Simulation summary

orthorhombic NbTa₂VC₄ (Cmmm, No. 65)
functional: r²SCAN+SOC
density of states within about 0.2 eV of the Fermi energy: 0.381 states/eV per atom

MgLaRhSi2 (I-4m2)
functional: DFT (PBEsol)
ν_H: 0.265
speed of sound (longitudinal, polycrystalline): 5.795 km s⁻¹
polycrystalline transverse sound velocity: 3.279 km s⁻¹
Debye temperature derived from elastic moduli: 411.5 K

rhombohedral IrCo₃Sb₄TeSe₃ (R3, No. 146)
functional: vdW-DF
remark: doubtful: it includes the strain energy of another functional's geometry
alloy formation enthalpy from the R3 parent compounds Ir₄Sb₄TeSe₃ and Co₄Sb₄TeSe₃: -0.873 meV atom⁻¹

trigonal PtB (P-3m1, No. 164)
functional: r2SCAN meta-GGA
enthalpy of formation: -0.2 eV atom⁻¹

orthorhombic Al₃WTi₂ (Cmmm, No. 65)
functional: DFT (PBEsol)
ρ(300 K): 23 micro-ohm cm

tetragonal ordered Cd₀.₂₅Hg₀.₇₅Te (I-42m, No. 121), shear strain of +2.25% between the [001] and [110] directions
functional: DFT (PBEsol)
softest optical mode frequency at q = 0 (negative if unstable): 20.99 cm⁻¹

orthorhombic Hg₂CdS₃ (Cmc2₁, No. 36)
functional: AM05
cell volume per atom: 25 Å^3/atom

trigonal PbBaSO₆ (P312, No. 149)
functional: HISS+SOC
cell volume per atom: 14 Å^3/atom

cubic AlCu₂Ru (F-43m, No. 216)
functional: SevenNet-0 (machine-learned potential)
softest optical mode frequency at q = 0 (negative if unstable): 150.7 cm⁻¹

rhombohedral SnZn₂SiO₆ (R3, No. 146)
functional: HSE06 hybrid DFT
calculated minimum vertical band gap: 4.052 eV

ScGeSbTe4 (R3m)
functional: DFT-LDA
enthalpy of formation: -0.5 eV atom⁻¹

LiScSTe (P3m1), on the lattice of LiLuSTe
functional: HSE06 hybrid DFT
remark: without LO-TO splitting
top zone-centre optical mode: 344 cm⁻¹